Simulation summary

We ran r2SCAN on Ti₂Ni₉Al in P4/mmm and found that its shear modulus is 105 GPa, its Young's modulus is 269 GPa, its transverse contraction ratio is 0.29, its ρ is 8.03 g/cm³, its bulk modulus is 211 GPa and its universal elastic anisotropy index is 0.84.
We ran r²SCAN+U shifted to the HSE06 gap on K₂BaMnV₂O₈ in P3̄m1 and found that its index of refraction at 589 nm for light polarized perpendicular to the c-axis is 1.98 and its c-axis refractive index at 589 nm is 2.01.